r²SCAN predicts that hexagonal NdGa2 (space group P6/mmm) has a principal EFG component Vzz at the Ga site of 0.42 ×10²¹ V/m², a Ga quadrupolar asymmetry parameter ηQ of 0.00, a size of the Ga NMR quadrupolar coupling CQ of 1.75 MHz and a highest ν_NQR(Ga) of 0.873 MHz.
r2SCAN+rVV10 predicts that cubic CsPbCl3 (space group Pm-3m) has a dNN(Pb–Cl) of 2.81 angstrom and a dNN(Cs–Cl) of 3.98 angstrom.